alpha-Al2O3 [R-3c], interstitial Fe, charge +3, spin 1/2, about Ci symmetry, nucleus: Al with 6 O at 1.80 to 2.10 Å, 2.85 Å from the atom with the most spin, mean of 2 alike, the lower in isotropic coupling's size of 2 such by PBEsol on HSE06 geometries (remark: the isotropic part lacks core polarization) → a_iso(²⁷Al) 3.12 MHz, ²⁷Al anisotropic hyperfine constant b (A∥ = a + 2b) 1.07 MHz
AlN, substitutional As impurity at the N site (As_{N}), charge +3, spin 1/2, about C1 symmetry, nucleus: Al with 3 N at 1.83 to 1.84 Å and 1 As at 2.53 Å, 2.53 Å from the atom with the most spin by DD-PBE0 on HSE06 geometries (remark: the isotropic part lacks core polarization) → a_iso(²⁷Al) -3.83 MHz, ²⁷Al anisotropic hyperfine constant b (A∥ = a + 2b) 7.73 MHz